| Formula | Symmetry | System | Method | Remark | Result |
|---|---|---|---|---|---|
| Nb$_3$Te$_5$Se | Cm | - | PET-OMat-S (machine-learned potential) | - | volume 25.4 Å3/atom |
| Mg$_2$LiNaF$_6$ | Amm2 | - | r2SCAN meta-GGA | - | theoretical lowest direct band-gap energy E$_{dir}$ 8.184 eV |
| NbInO$_2$S$_2$ | Cmmm | - | PET-MAD-S 1.6 (machine-learned potential) | without LO-TO splitting | highest phonon wavenumber at q = 0 (without LO–TO splitting) 674 cm⁻¹ |
| CaGeSe$_3$ | - | free-standing 2D crystal | DFT (PBEsol) | - | mean nearest-neighbor separation 2.701 Å; thickness excluding van der Waals radii 6.919 Å; lattice parameter a 3.751 Å; Ca-site bond length averaged over the 6 nearest neighbours 2.913 Å |
| Ga6Al2TeSe7 | P3m1 | at 4 GPa | PET-OMat-S+D3(BJ) (machine-learned potential) | - | volume 22.8 Å3/atom |
| SbFeSe$_3$ | R3 | - | SevenNet-0 (machine-learned potential) | - | volume 21.3 Å3/atom |
| ordered Mg$_{0.25}$Zn$_{0.75}$O | P3m1 | +1.6% [1-100] uniaxial strain, lateral dimensions fixed | DFT-LDA | - | mean nearest-neighbor separation 1.961 Å; distance from oxygen to the closest atom in its first coordination shell 1.952 Å; d$_{max}$ from O to its first coordination shell 1.974 Å |
| BeZnSeTe | P3m1 | +3% biaxial strain in the (0001) plane | HSE06@PBE | - | theoretical VBM–CBM gap 2.10 eV |